{"formula": "RuZn4", "sg": "I4/m", "case": "(110) surface, 8.8 Å film", "xc": "HISS", "calculated electronic band gap [eV]": 0.00}
{"formula": "GaNi2P", "case": "film, in (010) orientation,, ~8 Å thick, indexed on the ordered crystal's axes, outermost P replaced by As", "xc": "DFT-PBEsol", "calculated electronic band gap [eV]": 0.00}
{"formula": "Fe5ZrHf4", "sg": "P4/mmm", "xc": "DFT-PBEsol", "calculated electronic band gap [eV]": 0.00}
{"formula": "Mg2ZnSi", "case": "(010) film, about 8 Å thick (on the ordered crystal's own axes), with Al for the outermost Mg", "xc": "DFT-PBEsol", "calculated electronic band gap [eV]": 0.00}
{"formula": "InAuSr", "sg": "Pnma", "xc": "hybrid DFT (HSE06)", "calculated electronic band gap [eV]": 0.00}
{"formula": "In4SbSe3", "sg": "I4/mmm", "case": "(100) surface, 11.8 Å film", "xc": "r2SCAN-L", "calculated electronic band gap [eV]": 0.00}
{"formula": "Co3Pd3HfGe4", "sg": "Pm", "xc": "HISS", "calculated electronic band gap [eV]": 0.00}
{"formula": "AlCd2AgO4 (100)", "sg": "I-42m", "case": "film 10.1 angstroms in thickness", "xc": "DFT-PBEsol", "calculated electronic band gap [eV]": 0.35}
{"formula": "H2HgNCl", "sg": "Pmma", "xc": "SCAN+rVV10", "calculated electronic band gap [eV]": 2.76}
{"formula": "ReNb3Se8", "sg": "Cm", "case": "two-dimensional crystal, 1-layer", "xc": "rVV10", "remark": "doubtful: the gap is so narrow that the bands may be crossed or inverted", "calculated electronic band gap [eV]": 0.05}
{"formula": "SnInBr3 (11-20)", "sg": "R3c", "case": "film 11.9 angstroms in thickness", "xc": "HISS", "remark": "doubtful: the cells may differ in a second way, such as a distortion that only some of them made, so their differences needn't come from the stated change", "calculated electronic band gap [eV]": 3.15}
{"formula": "LuLaO2", "sg": "R-3m", "case": "(11-20) surface, 5.1 Å film", "xc": "WC", "calculated electronic band gap [eV]": 0.00}
{"formula": "Sn3TeSeS4", "case": "two-dimensional crystal", "xc": "PBEsol+D3(BJ)", "calculated electronic band gap [eV]": 0.93}
{"formula": "CoIr4", "case": "film, in (0001) orientation,, approx. thickness: 11 Å, orientation: {111} (parent cubic basis), substitution: Pt for outermost Ir", "xc": "hybrid DFT (HSE06)", "calculated electronic band gap [eV]": 0.00}
{"formula": "tetrataenite (NiFe)", "case": "(110) slab, film 8.7 angstroms in thickness", "xc": "DFT-PBEsol", "calculated electronic band gap [eV]": 0.00}
{"formula": "Sr6Sb3O2", "case": "film, in (101) orientation,, around 15 Å in thickness, indices relative to the ordered structure's axes", "xc": "hybrid DFT (HSE06)", "calculated electronic band gap [eV]": 0.00}